Simulation summary

Ag2GeS2Se [Cmc21], (100) surface, 17.7 Å film; HSE06 hybrid DFT; average nearest-neighbor distance ⟨dNN⟩ 2.329 Å; slab thickness d between the centres of the outermost atoms 15.86 Å; minimum distance between any two atoms 2.179 Å
MnCr2 [P-3m1], (10-11) surface, d_slab = 9.9 Å; r2SCAN meta-GGA; average nearest-neighbor distance ⟨dNN⟩ 2.317 Å; slab thickness d between the centres of the outermost atoms 8.934 Å; minimum distance between any two atoms 2.262 Å
RhPd [P3m1], (11-20) surface, 6.8 Å film; r2SCAN meta-GGA; average nearest-neighbor distance ⟨dNN⟩ 2.611 Å; slab thickness d between the centres of the outermost atoms 5.416 Å; minimum distance between any two atoms 2.527 Å
CdZn2Te3 [Cmc21], (100) surface, d_slab = 13.1 Å; HSE06 hybrid DFT; average nearest-neighbor distance ⟨dNN⟩ 2.650 Å; slab thickness d between the centres of the outermost atoms 11.63 Å; minimum distance between any two atoms 2.579 Å
Be4B [P4/nmm], (100) surface, d_slab = 6.7 Å; r2SCAN meta-GGA; average nearest-neighbor distance ⟨dNN⟩ 1.947 Å; slab thickness d between the centres of the outermost atoms 5.388 Å; minimum distance between any two atoms 1.894 Å
UNa2O3 [C2/m], (010) surface, d_slab = 15.3 Å; DFT (PBEsol); average nearest-neighbor distance ⟨dNN⟩ 2.240 Å; slab thickness d between the centres of the outermost atoms 13.58 Å; minimum distance between any two atoms 1.935 Å
AuPt5Ca6 [Immm], (001) surface, d_slab = 7.3 Å; r2SCAN meta-GGA; average nearest-neighbor distance ⟨dNN⟩ 2.947 Å; slab thickness d between the centres of the outermost atoms 5.105 Å; minimum distance between any two atoms 2.875 Å
GeSiCSn [Pmm2], (100) surface, d_slab = 5.4 Å; r2SCAN meta-GGA; average nearest-neighbor distance ⟨dNN⟩ 2.079 Å; slab thickness d between the centres of the outermost atoms 4.663 Å; minimum distance between any two atoms 1.398 Å
half-Heusler IrZrAs [F-43m], (110) surface, d_slab = 4.3 Å; r2SCAN meta-GGA; average nearest-neighbor distance ⟨dNN⟩ 2.487 Å; slab thickness d between the centres of the outermost atoms 2.196 Å; minimum distance between any two atoms 2.459 Å
UCu2Si2 [I4/mmm], (100) surface, 7.8 Å film; DFT (PBEsol); average nearest-neighbor distance ⟨dNN⟩ 2.451 Å; slab thickness d between the centres of the outermost atoms 5.952 Å; minimum distance between any two atoms 2.317 Å
CaRb2Br4 [C2/m], (001) surface, d_slab = 8.1 Å; HSE06 hybrid DFT; average nearest-neighbor distance ⟨dNN⟩ 3.012 Å; slab thickness d between the centres of the outermost atoms 5.400 Å; minimum distance between any two atoms 2.850 Å
VW [Fd-3m], (110) surface, 8.7 Å film; r2SCAN meta-GGA; average nearest-neighbor distance ⟨dNN⟩ 2.600 Å; slab thickness d between the centres of the outermost atoms 6.407 Å; minimum distance between any two atoms 2.593 Å
Tl2Li3Br5 [C2/m], (010) surface, d_slab = 6.3 Å; HSE06 hybrid DFT; average nearest-neighbor distance ⟨dNN⟩ 2.603 Å; slab thickness d between the centres of the outermost atoms 4.475 Å; minimum distance between any two atoms 2.376 Å
W5Ta6Ti [Immm], (001) surface, d_slab = 6.8 Å; r2SCAN meta-GGA; average nearest-neighbor distance ⟨dNN⟩ 2.742 Å; slab thickness d between the centres of the outermost atoms 4.525 Å; minimum distance between any two atoms 2.703 Å
MoNb4Ta4 [I4/mmm], (100) surface, d_slab = 9.8 Å; r2SCAN meta-GGA; average nearest-neighbor distance ⟨dNN⟩ 2.741 Å; slab thickness d between the centres of the outermost atoms 7.972 Å; minimum distance between any two atoms 2.671 Å
Ga6ZnCa2 [C2/m], (110) surface, d_slab = 15.1 Å; r2SCAN meta-GGA; average nearest-neighbor distance ⟨dNN⟩ 2.698 Å; slab thickness d between the centres of the outermost atoms 14.35 Å; minimum distance between any two atoms 2.532 Å
InHf5 [P-62m], (10-10) surface, d_slab = 4.7 Å; r2SCAN meta-GGA; average nearest-neighbor distance ⟨dNN⟩ 2.936 Å; slab thickness d between the centres of the outermost atoms 2.913 Å; minimum distance between any two atoms 2.876 Å
Rh2YB2C [I4/mmm], (100) surface, d_slab = 7.5 Å; r2SCAN meta-GGA; average nearest-neighbor distance ⟨dNN⟩ 1.876 Å; slab thickness d between the centres of the outermost atoms 5.700 Å; minimum distance between any two atoms 1.457 Å
Ag2TeS [Cmc21], (100) surface, d_slab = 4.4 Å; r2SCAN meta-GGA; average nearest-neighbor distance ⟨dNN⟩ 2.418 Å; slab thickness d between the centres of the outermost atoms 3.962 Å; minimum distance between any two atoms 2.393 Å
GeS [P3m1], sheet, 1 layer; rVV10; average nearest-neighbor distance ⟨dNN⟩ 2.436 Å; thickness d from the bottommost to the topmost atom 1.355 Å; a 3.507 Å
Hg2CdS3 [Imm2], (100) surface, d_slab = 12.4 Å; HSE06 hybrid DFT; average nearest-neighbor distance ⟨dNN⟩ 2.497 Å; slab thickness d between the centres of the outermost atoms 10.79 Å; minimum distance between any two atoms 2.462 Å
Pd3Mo [R-3m], (11-20) surface, d_slab = 4.1 Å; r2SCAN meta-GGA; average nearest-neighbor distance ⟨dNN⟩ 2.589 Å; slab thickness d between the centres of the outermost atoms 2.690 Å; minimum distance between any two atoms 2.294 Å
La4Br5Cl [C2/m], (010) surface, d_slab = 6.0 Å; r2SCAN meta-GGA; average nearest-neighbor distance ⟨dNN⟩ 2.932 Å; slab thickness d between the centres of the outermost atoms 4.468 Å; minimum distance between any two atoms 2.726 Å
NbHf4C2N3 [I4mm], (110) surface, d_slab = 4.5 Å; r2SCAN meta-GGA; average nearest-neighbor distance ⟨dNN⟩ 2.179 Å; slab thickness d between the centres of the outermost atoms 2.451 Å; minimum distance between any two atoms 2.122 Å